DFT results

amorphous InGaZnO4 of low density (5.53 g/cm³), O atom (of a hydroxyl; neighbours In at 2.10 Å (which has 6 O), In at 2.23 Å (4 O); H at 0.974 Å; 0.97 Å from the defect) at interstitial H (charge -1; as a hydroxyl; nearest metals In at 2.6 Å, In at 2.7 Å, In at 2.9 Å, Ga at 3.1 Å and In at 3.3 Å) by HSE06 ΔSCF on r2SCAN geometries (remark: a learned potential made the glass; metals trap two of the electrons, and in HSE06 such forms are almost never as stable as charge +1; without the cell's charged background, about 0.2 eV higher per unit of positive charge) → O 1s core-level shift (CLS) from the mean O binding energy in the pristine film 0.37 eV